formula; space group; method; result
C24Ca11Mo; Pm; r2SCAN meta-GGA; "density 2.48 g/cm³; energy above competing phases 143 meV/atom; cohesive energy 5.95 eV/atom; states at Fermi level 0.13 per eV per atom"
Ti2WO7; C2/m; r2SCAN+U; "density 5.13 g/cm³; energy above competing phases 85 meV/atom"
LiBiTe2; R-3m; r2SCAN+rVV10; volume 29.3 Å³ per atom
Ge3S2Se; Pnma; HSE06 hybrid DFT; computed least direct gap 1.59 eV
F5O4RbW2; C2/m; HSE06+D3; computed band gap 4.42 eV
Ba2MoO6Pb; Cmc21; HSE06 hybrid DFT; computed band gap 2.91 eV
As2BeSn; P-4m2; r2SCAN meta-GGA; volume 22.4 Å³ per atom
Se3SiTl2; P-1; r2SCAN+rVV10; "mean surface energy of the equilibrium shape 0.24 J/m²; share of the equilibrium shape on its main form of face 25 %; flatness of the equilibrium shape 1.59; elongation of the equilibrium shape 1.3; sphericity of the equilibrium shape 0.82; formation energy of a 5 nm particle -0.486 eV per atom"